At the r2SCAN+D4 level, 2H beta-GaSe shows an elastic shear modulus of 19 GPa and an elastic modulus (E) of 46 GPa.
At the r2SCAN meta-GGA level, Cu₂SCl (P-4m2) shows an elastic shear modulus of 17 GPa and an elastic modulus (E) of 46 GPa.